crystal, case, functional, remark, E_vac − E_VBM averaged over both surfaces [eV], mean electron affinity of the two faces [eV], theoretical E_gap (counting any surface states) [eV]
a free-standing (100) film of 2 cation layers cut from polar orthorhombic (Pca21) HfO2, "polar axis c, bare", HSE06 on r2SCAN+rVV10 geometries, "not checked against measurements; the film left that phase as it relaxed, and what it became depends on the search; the k-mesh can miss a band edge", 8.48, 2.69, 5.8